crystal, symmetry, case, method, remark, highest-frequency Γ mode without LO–TO splitting [cm^-1]
Bi2Sb2SeS3Te2, -, freestanding sheet, PET-OMat-S (machine-learned potential), without LO-TO splitting, 230
Ga3AlAs3Sb, Cm, -, GFN1-xTB (tight binding), without LO-TO splitting, 315